DFT results

Task: estimate the r2SCAN meta-GGA result for GdSSe (P2$_{1}$/c).
Answer: magnetic moment 0.00 μB/atom

Task: estimate the r2SCAN+U result for Ra2NbVO6 (I4/mmm).
Answer: magnetic moment 0.00 μB/atom

Q: What does r2SCAN meta-GGA give for Ag$_{2}$AlLa$_{4}$Zn (R$\bar{3}$m)?
A: The magnetic moment is 0.10 μB/atom.

Q: What does r2SCAN+rVV10 give for Ba3V2Se3S4 (P63)?
A: The magnetic moment is 0.17 μB/atom.